| Formula | Symmetry | Case | Functional | Remark | Result |
|---|---|---|---|---|---|
| Ta substituting for Al at the Σ3 (112)[1-10] symmetric tilt grain boundary in CsCl-type RuAl | - | number of solute atoms per unit GB area = 1.15 nm⁻² | r²SCAN + Landauer transport | this method missed its lab check on pure metals' clean boundaries; may not be converged | solute contribution to the specific grain boundary resistance 0.034 fΩ m²; resistance–area product (RA) 0.689 fΩ m²; electron reflection coefficient R (mean) 48.4 %; Landauer conductance per unit cross-sectional area 0.7023 ×10¹⁵ S/m² |
| reaction TiI* → Ti* + I* on Si-terminated C54-TiSi2(111) precovered with 8.8 Si per nm² | - | in-plane cell area 1.36 nm² | r²SCAN+rVV10//rev-vdW-DF2 | the same calculation in rev-vdW-DF2 missed its lab check on clean surfaces' barriers; no saddle was found on the path | proposed-path barrier height above the adsorbed initial state 0.93 eV; proposed-path peak energy vs. separately adsorbed products 0.22 eV; shift in the gas-referenced energy maximum of the proposed path relative to the clean surface -0.08 eV |
| an isolated pair of neutral S and Hf atoms | - | lowest electronic state found, relative to the separate atoms | scalar-relativistic ωB97M-V | not checked against measurements | E_int at R = 0.6 Å 865.8 eV; E_int at R = 0.7 Å 508.6 eV; E_int at R = 0.8 Å 314.3 eV |
| PbZrO3 | Pbam | Gd on Zr's site | DD-RSH-CAM | this charge state isn't settled | distance between Gd and its nearest neighbor O in the +1 charge state 2.22 Å; displacement of Gd from the lattice site in charge state +1 0.08 Å; distance between Gd and its nearest neighbor O in the -1 charge state 2.18 Å; displacement of Gd from the lattice site in charge state -1 0.06 Å |